DFT results

Formula & Case & Functional & Remark & Result \\
\hline
gaseous CrMe & name: methylchromium & CCSD(T)//ωB97X-D3(BJ) & not checked against measurements & vertical ionization energy 7.31 eV; AIE 7.26 eV; VEA 0.56 eV \\
O vacancy in the vicinity of the a-SiO₂/a-Al₂O₃ interface & mixed Al/Si coordination (1 Al, 1 Si), 0.1 Å inside a-SiO₂ from interface 2 & TASK & one site in one model; a metastable level in HSE06; a nearby site is lower; a lower state of another sort isn't counted; includes a wider rearrangement of the stack; not converged with the cell's size; the same calculation in HSE06 missed its lab check & Fermi level above the amorphous Al₂O₃ VBM at which charge states +2 and +1 have equal formation energy 1.38 eV \\
gaseous SnF3Cl⁻ & doublet, anion of: chlorotrifluorotin & ωB97X-D3(BJ) & - & Hirshfeld charge of the tin atom 0.46 e; lowest Hirshfeld (stockholder) charge at any one fluorine centre -0.38 e; maximum Hirshfeld partial charge among the F atoms -0.35 e; Hirshfeld charge of the chlorine atom -0.38 e; Hirshfeld N_α − N_β for the Sn atom 0.53; lowest spin population on an individual fluorine atom from Hirshfeld analysis 0.04 \\
polar orthorhombic (Pca21) HfO2 & (111) film at +3% biaxial strain, lowest unconstrained path found for polarization reversal in 32 formula units & HSE06 on r2SCAN+rVV10 geometries & - & calculated E_gap (at the transition state) 6.05 eV \\
nitrogen vacancy near the SiO₂/GaN(1-100) interface & 6.2 Å deep in GaN, measured from interface 2, 4-fold coordinated by Ga & TASK & one site in one model; the same calculation in HSE06 missed its lab check & effective U for charge state +2 -0.15 eV; effective U for charge state +1 2.73 eV; effective U for charge state 0 0.12 eV \\
CsCl-type ZnAg & - & LAK & not checked against measurements & ρ₀ × λ, isotropic constant electron mean free path 8.22 ×10⁻¹⁶ Ω m² \\
adlayer of Me-amd on Si-terminated NiSi2(111) & 1.15 nm² cell, Me-amd: N,N'-dimethylacetamidinate & rev-vdW-DF2 & not checked against measurements & average formation energy per adsorbate at a coverage of 0.9 nm⁻², relative to gas-phase CH₄, NH₃ and H₂ 3.05 eV; average formation energy per adsorbate at a coverage of 1.7 nm⁻², relative to gas-phase CH₄, NH₃ and H₂ 3.16 eV; average formation energy per adsorbate at a coverage of 2.6 nm⁻², relative to gas-phase CH₄, NH₃ and H₂ 3.29 eV; average formation energy per adsorbate at a coverage of 3.5 nm⁻², relative to gas-phase CH₄, NH₃ and H₂ 3.56 eV; average formation energy per adsorbate at a coverage of 4.3 nm⁻², relative to gas-phase CH₄, NH₃ and H₂ 4.05 eV \\
bare TiN(100) & acetone adsorbed, 1.16 nm² cell & rev-vdW-DF2//r2SCAN+rVV10 & not checked against measurements & molecular adsorption energy (negative if bound) -0.96 eV \\
free pair of neutral vanadium and zinc atoms & energies in the center-of-mass system, classical scattering by the repulsive branch of the lowest state identified & scalar-relativistic LDA & not checked against measurements & MTCS at 100 eV 3.40 Å²; MTCS at 300 eV 2.04 Å²; MTCS at 1000 eV 1.06 Å²; MTCS at 3000 eV 0.552 Å² \\
reaction Rh(acac)(CO)2* + O* → Rh(CH3C(O)CHC(CH2)O)(CO)2* + OH* on Rh(211) & acac: acetylacetonate & r2SCAN+rVV10//rev-vdW-DF2 & the same calculation in rev-vdW-DF2 missed its lab check; the slab's lower magnetic state isn't used & E_act vs. separately adsorbed reactants 1.34 eV \\
cubic gallium antimonide & Si-on-Sb substitution, each chemical potential set to the energy per atom of the pure element & rev-vdW-DF2 with HSE06 band edges & an unsure finite-size correction; not checked against measurements & defect formation energy with E_F halfway between the VBM and CBM 0.24 eV; q minimizing the formation energy E_f(q) at E_F = E_g/2 above the VBM -1 e \\
S_Al in γ-TiAl(110) (Al termination, depth 2.7 Å) & indexed on the four-atom unit cell & BEEF-vdW on rescaled rev-vdW-DF2 geometries & the same calculation in rev-vdW-DF2 missed its lab check on pure metals & energy to replace one aluminum atom with sulfur, using gaseous H₂S minus H₂ as the source and solid aluminum as the sink 0.63 eV; solute segregation energy (zero at the corresponding site 5.5 Å deep, negative where this site is more stable) 0.10 eV \\